DFT results

| compound | case | functional | result |
|---|---|---|---|
| TS of the protolysis SiI(OCH3)3(g) + HI(g) → SiI2(OCH3)2(g) + CH3OH(g) | along the singlet reaction coordinate | ωB97X-D3(BJ) | bond-forming H···O distance 1.00 Å; Mayer bond order between the bond-forming H and O atoms 0.80 |
| product complex of the gas-phase protolysis Rh(hfac)(CO)2 + HCl → RhCl(CO)2 + Hhfac | singlet; Hhfac: hexafluoroacetylacetone (enol), hfac: hexafluoroacetylacetonate | ωB97X-D3(BJ) | H-O bond distance (bond that forms during the reaction) 1.00 Å; H-O MBO (bond formed on reaction) 0.86 |